According to r2SCAN meta-GGA, a Re substitutional on Zn in ilmenite-type ZnTiO$_{3}$ [R-3] (1 out of 8) has a cell parameter a of 5.100 Å, a cell length c of 13.77 Å, a ⟨d⟩ from the doped site to its 6 NNs of 2.054 Å and a per-atom volume change ΔV/V$_{0}$ of 0.371 %. At the DFT (PBEsol) level, LaY$_{3}$Ag$_{2}$(110) [P4/mmm] (10.1 Å thick film) shows a DOS near E$_{F}$ (about ±0.2 eV) of 1.089 states/eV per atom. According to TM, an As substitutional on N (site 2 of 2) in Hf$_{8}$Al$_{2}$C$_{3}$N$_{3}$ [P-3m1] (1 out of 9) has a DOS near E$_{F}$ (about ±0.4 eV) of 0.276 states/eV per atom. According to HISS, ordered Pb$_{2}$SnS$_{1.5}$Se$_{1.5}$ [P1] has a calculated width of the largest electronic gap close to E$_{F}$ of 0.740 eV and a calculated energy of the lowest unoccupied state relative to the highest occupied state of 0.740 eV. At the r2SCAN meta-GGA level, Co$_{8}$In(001) [I4/mmm] (7.1 Å thick film) shows a surface energy γ of 2.1 J/m². At the MACE-MPA-0 (machine-learned potential) level, PdAuSb$_{2}$ [P-3m1] shows a shear modulus (VRH average) of 20.29 GPa, a Young's modulus E in the Hill approximation of 56.40 GPa, a stiffness matrix element C11 of 109.9 GPa, a stiffness matrix element C12 of 78.86 GPa, a stiffness matrix element C13 of 63.43 GPa and a stiffness matrix element C33 of 137.7 GPa. At the r²SCAN+SOC level, Sc$_{2}$Cu$_{2}$Bi(101) [P4/mbm] (6.7 Å thick film) shows a WF of 3.1 eV. According to r2SCAN meta-GGA, the neutral In vacancy (9-fold site) in RhIn$_{5}$ [I4/mcm] (24-atom supercell) has a DOS near E$_{F}$ (about ±0.4 eV) of 0.360 states/eV per atom. At the HSE06 hybrid DFT level, NaC$_{2}$O$_{2}$ [P2$_{1}$/c] shows a calculated width of the largest electronic gap close to E$_{F}$ of 4.081 eV and a calculated energy of the lowest unoccupied state relative to the highest occupied state of 4.081 eV. According to HSE06 hybrid DFT, a Ge substitutional on As (5-fold site) in ordered BaAg$_{2}$Sb$_{0.5}$As$_{1.5}$ [C222] (1 out of 9) has a DOS near E$_{F}$ (about ±0.4 eV) of 0.277 states/eV per atom. According to DFT (PBEsol), the (001) surface of rock-salt YSb [Fm-3m] (12.2 Å film) has a DOS near E$_{F}$ (about ±0.2 eV) of 0.134 states/eV per atom. According to r²SCAN+SOC, neutral H in an interstitial position in ordered Sn$_{0.0625}$Ge$_{0.375}$Si$_{0.5625}$ [Pm] (supercell size: 32 atoms, reference: pure elements) (remark: doubtful: it includes the strain energy of another functional's geometry) has an E$_{form}$ of 1.6 eV. According to MS1, CaPtSi(010) [P2$_{1}$/c] (8.6 Å thick film) has a calculated bandgap energy of 0.0 eV. At the MS-B86bl level, the neutral In vacancy in ordered Mg$_{1.5}$Zn$_{0.5}$In [P4/mmm] (24-atom supercell) shows a DOS near E$_{F}$ (about ±0.4 eV) of 0.391 states/eV per atom. According to optB88-vdW, BaSr$_{2}$Zn(110) [P4/mmm] (11.2 Å thick film) has a calculated bandgap energy of 0.0 eV. According to DFT (PBEsol), Sc substituting for Ca (8-fold site) in Ca4NiO6 [R-3c] (6.25% Sc) has a M$_{tot}$ per cell of 1 μB and a maximum spin magnetic moment on a single atom of 0.323 μB.